DFT results

| Formula | Case | Method | Remark | Thermodynamically stable charge state across the entire band gap of Si [e] |
|---|---|---|---|---|
| regular Si-Si bond plus O near the SiO₂-on-Si(001) interface | 0.2 angstroms inside the SiO₂ (amorphous) from interface 2 | TASK | one site in one model; shallow levels aren't counted | 0.00 |
| H interstitial near the Si(001) interface with HfO₂ | 0.7 Å into the amorphous HfO2 from interface 1, the upper (001) face of Si against HfO2, bonded to 1 O at charge +1, bonded to 1 Hf + 1 Si at charge -1 | TASK | one site in one model; shallow levels aren't counted; its depth differs with its charge | 1 |
| complex of one oxygen vacancy and 2 hydrogen atoms near the interface of Si₄O₅N₂ on Si(001) | 0.6 angstroms inside the Si₄O₅N₂ (amorphous) from interface 1 | HSE06 | one site in one model; shallow levels aren't counted | 0.00 |
| regular Si atom (as a self-trapping site) near the interface of La-doped HfO2/SiO2 on Si(001) | in the a-HfO₂ film, 0.6 Å past its first interface with SiO₂ (interface 2 of the stack), site's bonded neighbours: 4 O | HSE06 | one site in one model; shallow levels aren't counted | 0.00 |
| O vacancy near the interface of Hf₀.₅Zr₀.₅O₂ on SiO₂ on Si(001) | 2.1 Å into the amorphous SiO2 from interface 2, the first interface of SiO2 with Hf0.5Zr0.5O2, at a site bonded to 2 Si | HSE06 | one site in one model; shallow levels aren't counted | 0.00 |